{"compound": "Zr4RhPd3", "space_group": "Pm", "method": "r²SCAN", "permittivity at 633 nm (ε1)": -0.72, "permittivity at 633 nm (ε2)": 21}
{"compound": "Er2Ni12P7", "space_group": "P-6, no. 174", "method": "r²SCAN", "elastic constant (C11) [GPa]": 309, "elastic constant (C12) [GPa]": 147, "elastic constant (C13) [GPa]": 129, "elastic constant (C33) [GPa]": 281, "elastic constant (C44) [GPa]": 74.1}
{"compound": "CsCrO3Cl", "space_group": "Pnma, no. 62", "method": "r2SCAN shifted to the HSE06 gap", "onset of direct absorption at 1 per μm [eV]": 4.44, "calculated onset above band gap [eV]": 0.05, "onset of direct absorption at 10 per μm [eV]": 4.57, "direct absorption at 589 nm [per μm]": 0.00, "efficiency of an ideal solar cell 0.5 μm thick by direct absorption [%]": 0.0}
{"compound": "RaCo3V2O8(OH)2", "space_group": "R-3m, no. 166", "method": "r2SCAN+U", "formation energy [eV per atom]": -2.01}